Calculations on the WSi2 (001) [I4/mmm]/MnGa (001) [P4/mmm] interface with r2SCAN+rVV10 yield an interface separation energy of 4.12 J/m2 and a minimum interfacial distance of 2.28 Å. With r2SCAN+rVV10, we obtain for the Ca3SnO (110) [Pm-3m]/CuAlTe2 (110) [I-42d] interface an interface separation energy of 1.03 J/m2, a minimum interfacial distance of 2.75 Å and an interfacial dipole shift of -2.05 eV. With r2SCAN+rVV10, we obtain for the InP (100) [F-43m]/CuAlO2 (10-10) [P63/mmc] interface an interface separation energy of 0.731 J/m2, a minimum interfacial distance of 2.14 Å and an interfacial dipole shift of 0.655 eV. Calculations on the Mg3Sb2 (10-11) [P-3m1]/InP (110) [F-43m] interface with r2SCAN+rVV10 yield an interface separation energy of 0.623 J/m2, a minimum interfacial distance of 2.50 Å and an interfacial dipole shift of -1.04 eV. With r2SCAN+rVV10, we obtain for the V2AlC (0001) [P63/mmc]/Ba2SnO4 (001) [I4/mmm] interface (remark: this method failed a lab check: work of separation) an interface separation energy of 1.74 J/m2. With r2SCAN+rVV10, we obtain for the ZnO (10-10) [P63mc]/Mg2SiO4 (101) [Pnma] interface an interface separation energy of 1.78 J/m2, a minimum interfacial distance of 1.93 Å and an interfacial dipole shift of 1.41 eV. With r2SCAN+rVV10, we obtain for Cu (111) on a Ga-terminated 211 MAX-type Ti2GaC (0001) substrate a work of interfacial separation per unit area of 3.13 J/m2, a work of adhesion W_ad (at most 2γ_metal) of 3.13 J/m2, a θ_c of 46.6 degrees and an equilibrium interfacial distance d_0 of 2.05 Å. Calculations on R-3m RbPrSe2(0001) on P63/mmc BN(0001) with r2SCAN+rVV10 yield an interface separation energy of 0.176 J/m2, a minimum interfacial distance of 3.36 Å and an interfacial dipole shift of -0.0232 eV. Calculations on the Sc4C3 (100) [I-43d]/LiCl (100) [Fm-3m] interface with r2SCAN+rVV10 yield an interface separation energy of 0.672 J/m2, a minimum interfacial distance of 2.26 Å and an interfacial dipole shift of 0.208 eV. With r2SCAN+rVV10, we obtain for the Mg (10-11) [P63/mmc]/V6Si5 (010) [Ibam] interface an interface separation energy of 2.30 J/m2, a minimum interfacial distance of 2.62 Å and a contact potential difference (CPD) of -0.948 eV. With r2SCAN+rVV10, we obtain for the BaPd (010) [Cmcm]/GeO2 (100) [P42/mnm] interface (remark: this method failed a lab check: work of separation) an interface separation energy of 1.12 J/m2. With r2SCAN+rVV10, we obtain for Im-3m Na(110) on Pnma PdGe(101) an interface separation energy of 1.47 J/m2, a minimum interfacial distance of 2.82 Å and a contact potential difference (CPD) of -1.98 eV. With r2SCAN+rVV10, we obtain for the Cr (100) [Im-3m]/TiAl3 (001) [I4/mmm] interface an interface separation energy of 3.00 J/m2, a minimum interfacial distance of 2.49 Å and a contact potential difference (CPD) of -0.521 eV. Calculations on C2/m TaSb2(10-1) on Fd-3m LaRh2(100), fit 2 with r2SCAN+rVV10 yield an interface separation energy of 2.45 J/m2, a minimum interfacial distance of 2.51 Å and a contact potential difference (CPD) of 0.966 eV. With r2SCAN+rVV10, we obtain for the PdS (001) [P42/m]/MgO (100) [Fm-3m] interface an interface separation energy of 0.757 J/m2, a minimum interfacial distance of 2.21 Å and an interfacial dipole shift of 1.24 eV. With r2SCAN+rVV10, we obtain for the Lu2Ti2O7 (100) [Fd-3m]/In2O3 (100) [Ia-3] interface an interface separation energy of 1.37 J/m2, a minimum interfacial distance of 2.05 Å and an interfacial dipole shift of -0.309 eV. Calculations on the AlSb (110) [F-43m]/YAlO3 (001) [Pnma] interface with r2SCAN+rVV10 yield an interface separation energy of 1.17 J/m2, a minimum interfacial distance of 1.76 Å and an interfacial dipole shift of 0.947 eV. With r2SCAN+rVV10, we obtain for the SiSe2 (010) [Ibam]/InAs (110) [F-43m] interface, coincidence cell 3 an interface separation energy of 0.240 J/m2, a minimum interfacial distance of 3.21 Å and an interfacial dipole shift of -0.405 eV. Calculations on the CaMg2As2 (0001) [P-3m1]/ZrO2 (111) [Fm-3m] interface with r2SCAN+rVV10 yield an interface separation energy of 0.748 J/m2, a minimum interfacial distance of 1.99 Å and an interfacial dipole shift of 0.0640 eV. Calculations on the AlGaAs2 (112) [P-4m2] [zincblende (110)]/WSe2 (0001) [P63/mmc] interface with r2SCAN+rVV10 yield an interface separation energy of 0.248 J/m2, a minimum interfacial distance of 3.51 Å and an interfacial dipole shift of 0.0392 eV. Calculations on the Au (111) [Fm-3m]/SnO2 (100) [P42/mnm] interface, coincidence cell 3 with r2SCAN+rVV10 (remark: this method failed a lab check: work of separation) yield an interface separation energy of 0.805 J/m2. With r2SCAN+rVV10, we obtain for Fd-3m ZrMo2(110) on Pbcn MgTe2O5(001) (remark: this method failed a lab check: work of separation) an interface separation energy of 4.69 J/m2. Calculations on the Si (111) [Fd-3m]/Al6Ge5 (11-20) [R-3c] interface with r2SCAN+rVV10 yield an interface separation energy of 2.40 J/m2, a minimum interfacial distance of 2.37 Å and an interfacial dipole shift of 0.427 eV. Calculations on the NiSi2 (111) [Fm-3m]/WC (10-11) [P-6m2] interface, coincidence cell 2 with r2SCAN+rVV10 yield an interface separation energy of 3.19 J/m2, a minimum interfacial distance of 1.96 Å and a contact potential difference (CPD) of 0.405 eV. With r2SCAN+rVV10, we obtain for the TiTc (100) [Pm-3m]/SrCO3 (001) [Pnma] interface (remark: this method failed a lab check: work of separation) an interface separation energy of 0.835 J/m2. With r2SCAN+rVV10, we obtain for Fm-3m Au(100) on I-42m Cu2CdGeSe4(001) (remark: this method failed a lab check: work of separation) an interface separation energy of 1.04 J/m2. Calculations on the Au (111) [Fm-3m]/CdP2 (100) [Pna21] interface, coincidence cell 2 with r2SCAN+rVV10 (remark: this method failed a lab check: work of separation) yield an interface separation energy of 1.23 J/m2. With r2SCAN+rVV10, we obtain for the SrTl (100) [Pm-3m]/PtO2 (110) [Pnnm] interface (remark: this method failed a lab check: work of separation) an interface separation energy of 3.87 J/m2. Calculations on Fm-3m K2SnCl6(111) on Fd-3m Ge(111) with r2SCAN+rVV10 yield an interface separation energy of 0.372 J/m2, a minimum interfacial distance of 2.32 Å and an interfacial dipole shift of -0.400 eV. Calculations on R-3 YI3(0001) on I41/a CaZnF4(112) with r2SCAN+rVV10 yield an interface separation energy of 0.228 J/m2, a minimum interfacial distance of 3.12 Å and an interfacial dipole shift of -0.484 eV. With r2SCAN+rVV10, we obtain for P63/mmc Nb2AlC(0001) on P-4m2 InGaAs2(100) [zincblende (110)] (remark: this method failed a lab check: work of separation) an interface separation energy of 2.90 J/m2. With r2SCAN+rVV10, we obtain for the Ca3PN (110) [Pm-3m]/SnO2 (110) [P42/mnm] interface, coincidence cell 2 an interface separation energy of 1.61 J/m2, a minimum interfacial distance of 2.26 Å and an interfacial dipole shift of -3.72 eV.